{"formula": "Al3Zr", "sg": "I4/mmm, tetragonal", "case": "free-standing (110) nanofilm (thickness 0.42 nm), D023, 3 atomic planes, Al termination on top and bottom", "xc": "r2SCAN", "remark": "not checked against measurements; partly reconstructed from the ideal cut", "E − E_bulk per atom (0 K, μ of excess atoms set to that of metallic Al) [eV atom⁻¹]": 0.695, "0 K surface excess energy per nominal area with a metallic Al reservoir for off-stoichiometric atoms [J m⁻²]": 1.37}
{"formula": "C diffusion within the Σ5 symmetric tilt grain boundary with (310) boundary plane and [001] tilt axis in fcc Ir", "xc": "RPBE", "remark": "the same calculation in r2SCAN missed its lab check", "Ea along [001], with any defect formation energy included [eV]": 0.70, "Ea along [1-30], with any defect formation energy included [eV]": 0.96, "activation energy in the easiest direction minus the bulk value [eV]": -0.79, "effective boundary activation energy with segregation, Qgb + E_seg, minus the bulk activation energy (lowest-Q direction) [eV]": -2.48}
{"formula": "(2×1)-reconstructed Ge(100) surface with one Ge–OH and one Ge–H per dimer, all Ge–OH on the same side of the row", "case": "surface Ge atom (bonded to H and 3 Ge; 1.6 Å below the adsorbate-free surface's top heavy atom) beside reacted SiH2Cl2 (split into Cl2H2OSi (with OH from the slab, with no bond to the surface) and H (on Ge)), 0.78 nm⁻² coverage", "xc": "r2SCAN ΔSCF on r2SCAN+rVV10 geometries", "remark": "its lab check passed, but had no case like this; a 3p hole stands in for the 3d one; other products may be lower", "Ge 3d5/2 binding energy (referenced to the vacuum level of the adsorbate-free surface, calibrated to one measured line) [eV]": 33.97, "XPS chemical shift of Ge 3d5/2 from the substrate component [eV]": 0.13, "initial-state contribution to the substrate-referenced germanium 3d5/2 binding-energy shift [eV]": -0.05, "final-state component of the Ge 3d5/2 CLS (referenced to the substrate line) [eV]": 0.18}
{"formula": "the reaction CH3C(CH3)N* → CH3C(CH2)N* + H* on Al-terminated NiAl(100)", "xc": "harmonic transition-state theory on rev-vdW-DF2", "remark": "this method missed its lab check on barriers", "log10(kf/s⁻¹) at 200 °C": 3.7, "log10(kf/s⁻¹) at 300 °C": 5.1, "log10(kf/s⁻¹) at 400 °C": 6.1, "base-10 logarithm of the per-site reverse rate constant in s⁻¹ at 300 °C and unit coverages": 1.7}
{"formula": "beta-Ga2O3", "sg": "C2/m", "case": "S on O's site next to a vacancy of O, in its lowest form at each charge", "xc": "DD-r2SCAN", "remark": "not checked against measurements", "Ω_rel for q = +2 with EF at the valence-band maximum [Å^3]": 15.3, "defect relaxation volume in charge state +2 at EF = E_CBM [Å^3]": 29.7, "slope of defect formation energy vs. (001) biaxial tensile strain, charge state +2, Fermi level at VBM [meV/%]": -153, "dE^f/dε under [100] uniaxial tension, charge state +2, EF = EV [meV/%]": 15}
{"formula": "Al(CH3)2 on Al/Sc-terminated Al3Sc(111) with preadsorbed Cp (3.0 nm⁻²)", "case": "2.03 nm² surface supercell", "xc": "r2SCAN+rVV10//rev-vdW-DF2", "remark": "the same calculation in rev-vdW-DF2 missed its lab check on clean surfaces; the surface itself rearranges; may include a further rebuilding of the surface; the clean surface's cell may differ in width", "change in adsorption energy relative to the clean surface (positive = weaker binding) [eV]": 0.31}
{"formula": "the gas-phase protolysis CuI + HN(CH3)2 → Cu(N(CH3)2) + HI", "xc": "r2SCAN-D4//ωB97X-D3(BJ)", "remark": "the same calculation in ωB97M-V missed its lab check on transition metals' reaction enthalpies", "enthalpy change from reactants to products at 298 K [kJ mol⁻¹]": 170.0}
{"formula": "reaction Pt(CH3)2(cod)(g) + 20 N2O(g) → Pt(s) + 10 CO2(g) + 9 H2(g) + 20 N2(g)", "case": "cod: 1,5-cyclooctadiene", "xc": "CCSD(T) with measured sublimation enthalpies", "reaction enthalpy at 298 K [eV]": -59.78}
{"formula": "(001)-oriented polar orthorhombic ZrO2 (space group Pca2_1) between short-circuited carbon-terminated TiC(111) electrodes", "case": "8 cation planes thick, rock-salt TiC strained to fit the film, single domain, polarization counted from cubic fluorite", "xc": "r2SCAN+rVV10", "remark": "not checked against measurements", "lower principal epitaxial strain of the electrode on the film (tensile positive) [%]": -0.6, "max. principal electrode strain for lattice matching to the film (tensile > 0) [%]": -0.4}
{"formula": "a-In–Ga–Zn–O with cation ratio In:Ga:Zn = 1:2:1", "case": "18 In atoms, melt-quench model no. 5, without defects", "xc": "r2SCAN", "remark": "not checked against measurements; a learned potential made the glass", "site-to-site standard deviation of the initial-state indium 1s core-level shift [eV]": 0.30, "lowest initial-state In 1s BE shift relative to the site average [eV]": -0.49, "maximum initial-state In 1s binding-energy shift relative to the mean over these atoms [eV]": 0.47}
{"formula": "HF* → F* + H* on F-precovered Ru(0001) (11.8 F atoms/nm²)", "case": "1.02 nm² surface supercell", "xc": "RPBE//rev-vdW-DF2", "remark": "not checked against measurements; an adsorbed state may be short-lived", "surface reaction energy ΔE, each adsorbate in its own cell [eV]": 1.09}
{"formula": "bare Rh(111)", "case": "ordered monolayer of the carboxylic acid C8H8O2 (R-COOH → RCOO* + ½ H2, R = benzyl), 4.02 molecules per nm², 2 per cell", "xc": "rev-vdW-DF2", "remark": "not checked against measurements", "ΔE_rxn per molecule (vs uncoated surface + gas, negative if favourable) [eV]": -1.35, "monolayer formation energy per unit area from the uncoated surface and the gas (negative if favourable) [eV/nm²]": -5.4, "substrate workfunction (WF) before SAM deposition [eV]": 5.45}
{"formula": "a shorted capacitor of polar (Pca21) Hf0.5Zr0.5O2 (111) between Rh(111) electrodes", "case": "6 cation planes thick, ordered alloy, fcc Rh strained to fit the film, abrupt single-domain model, polarization counted from cubic fluorite, with 1/2 O removed and 1/2 N added for each outermost cation at its top interface, polarized away from the top interface", "xc": "PBEsol with a finer k-mesh on r2SCAN+rVV10 geometries", "remark": "not checked against measurements; includes any change in the interface's reconstruction", "energy change from the stoichiometric interface (relative to O2 and N2 at 0 K, uncorrected) [eV per O replaced]": 2.16}
{"formula": "clean Si0.75Ge0.25(001)-(2×1), coherently strained to the Si lattice constant (−1.0%)", "case": "reaction Pb (adatom) + Si (top layer) → Pb (top layer) + Si (adatom) (an adatom's exchange into the top layer), surface cell area 2.36 nm²", "xc": "RPBE//r2SCAN+rVV10", "remark": "not checked against measurements; one random arrangement of the alloy", "reaction energy ΔE [eV]": 0.39}
{"formula": "the aqueous cleavage of the Si-O bond of Si(OH)-O at a corner of the cage Si4O6, whose other corners bear H (a cluster model of SiO2) by H3PO4", "case": "3 further explicit waters, etchant at 1 mol/L, associative path", "xc": "r2SCAN-D4/SMD//B3LYP-D4", "remark": "this method missed its lab check; the change with temperature is unreliable", "lg(k/s⁻¹) per bond from Eyring theory at 80 °C and c(etchant) = 1 mol/L": 4.7, "lg(k/s⁻¹) per bond from Eyring theory at 160 °C and c(etchant) = 1 mol/L": 4.1}
{"formula": "a-Zr2Al2O7", "case": "reaction Zr-O + H2 → Zr-H + H-O of one molecule with one Zr-O bond, one site selected for a low-lying product, d(Zr–O) = 2 Å, ∠Zr–O–Zr = 103° and 126° involving this bond, attacked Zr with 6 O neighbors, leaving O with 3 Zr", "xc": "r2SCAN on r2SCAN+rVV10 geometries", "remark": "the same calculation in r2SCAN+rVV10 missed its lab check on reaction energies; a learned potential made the glass; other bonds change too; the search is unsure in glasses with a metal; the attacked bond doesn't fully break", "net reaction energy E_rxn (reference: molecule in vacuum and empty glass matrix, negative values favorable) [eV]": 0.66}
{"formula": "ZrSiO4", "sg": "I4_1/amd, tetragonal", "case": "migration of the Be interstitial, path: the lowest for long-range travel along one line, charge +2", "xc": "r2SCAN", "remark": "not checked against measurements", "ΔP_min, lowest principal value of the transition-state elastic dipole tensor less the orientational average of the ground-state one (P > 0 for expansion) [eV]": -3.0, "intermediate principal component of the activation elastic dipole, saddle point minus orientation-averaged ground state (positive if it expands the crystal) [eV]": 1.0, "highest principal value of the activation elastic dipole tensor (saddle point minus orientation-averaged ground state, positive for expansion) [eV]": 4.1}
{"formula": "m-HfO2(-111) surface with mixed hydroxylation, 2.3 bridging and 2.3 terminal OH per nm²", "case": "reaction O-H* + O-Hf(OtBu)3* → (O)2Hf(OtBu)2* + tBuOH (later ligand exchange; following O-H* + Hf(OtBu)4 → O-Hf(OtBu)3* + tBuOH; the grafted Hf is bonded to two O of the surface), surface cell area 1.31 nm²", "xc": "r2SCAN+rVV10", "remark": "the saddle may be that of another motion", "TS distance between the H and O atoms that become bonded [angstrom]": 0.97, "TS distance between the Hf and O atoms that become bonded [angstrom]": 2.20, "d(O–H) at the TS (bond cleaved) [angstrom]": 2.32, "TS bond length of the shorter of the two Hf–O bonds that are cleaved [angstrom]": 2.31, "transition-state interatomic distance of the Hf–O bond broken in the reaction, larger of two values [angstrom]": 3.98, "lower-bound estimate of the transition structure's imaginary frequency [cm⁻¹]": 118}
{"formula": "α-Al2O3", "sg": "R-3c, rhombohedral", "case": "Mg substituting for Al paired with Ga substituting for Al, charge +1, spin 1, about C1 symmetry, nucleus: O with 4 Al at 1.88 to 2.05 Å, 7.2 Å from the atom with the most spin", "xc": "DD-PBE0 on HSE06 geometries", "¹⁷O hyperfine coupling (Axx + Ayy + Azz)/3 [MHz]": -12.5, "anisotropic ¹⁷O hyperfine coupling constant b (A∥ = a + 2b) [MHz]": -13.7, "integrated spin magnetization in the atom's Voronoi volume [electrons]": 0.157}
{"formula": "Si(100)-2×1 with the dangling bond of every dimer atom saturated by one Cl", "case": "etch step (*Si)SiCl3 + H2O(g) → *SiH + SiCl3(OH)(g) (H2O breaking the last Si-Si back bond; once the site has reacted with 2 Cl2), 1.18 nm² supercell", "xc": "HSE06-D3(BJ)//r2SCAN+rVV10", "remark": "r2SCAN+rVV10 missed its lab check on barriers; includes the strain of a crowded layer; may include the relief of strain in an etched pit; the saddle covers only part of the step; the saddle may be that of another motion", "Ea,rev (from adsorbed products) [eV]": 3.79}
{"formula": "reaction Ni(iPr-amd)* → Ni* + iPr-amd* on Ni/Si-terminated NiSi(010) (axes b < a < c)", "case": "iPr-amd: N,N'-diisopropylacetamidinate", "xc": "optB88-vdW//rev-vdW-DF2", "remark": "this method puts whole depositions too far uphill", "surface reaction energy ΔE, each adsorbate in its own cell [eV]": -0.14}
{"formula": "adsorbed SiHI2 on CoSi(100) (mixed Co/Si termination, I precoverage 5.1 nm⁻²)", "case": "1.17 nm² surface supercell", "xc": "rev-vdW-DF2", "remark": "the layer rearranges into a higher form than its reference, and a lower one may exist; the search may have missed a lower arrangement of the layer", "net charge of the adsorbed species by Bader analysis [e]": -0.06, "work function change upon adsorption, ΔΦ [eV]": 0.07, "highest unscaled harmonic adsorbate frequency ω_max [cm⁻¹]": 2045}
{"formula": "a-Hf0.5Zr0.5O2-coated a-SiO2", "case": "O atom (bonded to 2 Si at 1.71 to 1.76 Å and 1 Zr at 2.16 Å; 1.5 Å from the defect's centre; 0.7 Å into the amorphous SiO2 from the interface) at an O vacancy (charge +2; 0.3 Å into the amorphous Hf0.5Zr0.5O2 from the interface) in a stack", "xc": "r2SCAN ΔSCF on HSE06 geometries", "remark": "atoms' shifts narrowly missed their lab check; one small model of the interface; includes a wider rearrangement of the stack; atoms move off their sites; includes this model's interface dipole", "oxygen 1s binding energy minus its average over the interior of the amorphous Hf0.5Zr0.5O2 lacking the defect [eV]": 3.69}
{"formula": "the reaction Co(acac)3* → Co(acac)2* + acac* on Si-terminated CoSi2(111) precovered with 5.4 Cl per nm²", "case": "1.49 nm² cell, acac: acetylacetonate", "xc": "harmonic transition-state theory on RPBE//rev-vdW-DF2", "remark": "the barrier may be far too high, as the path may not begin at the reactant's lowest pose; a lower path may have been missed; DFT didn't follow the whole path; may be too fast, as any rise to the separated fragments isn't counted", "log10 γ (reaction probability per gas-phase collision with the surface, no blocking by the layer, 300 °C)": -29.1}